When NbRh2Al(110) surface in P4/mmm (thickness t = 6.1 Å) is calculated with DFT-HSE06 (remark: doubtful: it includes the strain energy of another functional's geometry), the surface energy σ is 2.49 J/m^2.

We ran DFT-PBEsol on the (11-20) surface of Cd2Hg2STe3 in R3m (9.0 Å film) and found that its surface energy σ is 0.17 J/m^2.

We ran DFT-PBEsol on the (11-20) surface of Pb3CdSnS5 in R3m (8.2 Å film) and found that its surface energy σ is 0.31 J/m^2.

When Y2Pt3Cu(10-10) surface in P63/mmc (thickness t = 9.4 Å) is calculated with optB88-vdW (remark: doubtful: it includes the strain energy of another functional's geometry), the surface energy σ is 1.75 J/m^2.

When Sr2PtSn6(0001) surface in P-3m1 (thickness t = 18.0 Å) is calculated with DFT-PBEsol (remark: doubtful: the cells may differ in a second way, such as a distortion that only some of them made, so their differences needn't come from the stated change), the surface energy σ is 0.73 J/m^2.

We ran DFT-r2SCAN on Cr2Pt6B(111) surface in Fm-3m (thickness t = 18.4 Å) and found that its surface energy σ is 1.76 J/m^2.

We ran DFT (LDA) on the (100) surface of LaAu2Ag2 in I4/mmm (4.0 Å film) (remark: doubtful: it includes the strain energy of another functional's geometry) and found that its surface energy σ is 1.25 J/m^2.

When ordered Cd0.6Zn0.4S(100) surface in Imm2 (thickness t = 4.0 Å) is calculated with PET-OMat-S (machine-learned potential), the surface energy σ is 0.28 J/m^2.

We ran PBEsol+D3(BJ) on the (110) surface of CdZnSSe in Pmn21 (14.0 Å film) (remark: doubtful: it includes the strain energy of another functional's geometry) and found that its surface energy σ is 0.59 J/m^2.

We ran DFT-r2SCAN on KTlS(100) surface in P21/m (thickness t = 22.2 Å) and found that its surface energy σ is 0.20 J/m^2.

When ordered Ga0.2Al0.8N(001) surface in Immm (thickness t = 21.7 Å) is calculated with LAK (remark: doubtful: it includes the strain energy of another functional's geometry), the surface energy σ is 3.30 J/m^2.

When Pt3Au(110) surface in P4/mmm (thickness t = 5.9 Å) is calculated with EAM (force field), the surface energy σ is 1.22 J/m^2.